First-principles data

* tetragonal CuAg2SiS4 (space group I-4), Sb(Si), site fraction 1/4: HSE06 density of states within about 0.4 eV of the Fermi level 0.478 states/eV per atom
* rhombohedral SbP (space group R3m): HISS calculated band gap 0.0 eV
* CsMnBr3 (space group P63/mmc), (10-10) surface, 19.6 Å film: PBEsol (remark: not the ground state) electron affinity 3.5 eV
* L12 Al3Ti, Bi(Ti), site fraction 1/8: r2SCAN lattice constant a 4.008 Å, mean distance from the doped site to its 12 nearest neighbours 2.918 Å, change in volume per atom 3.958 %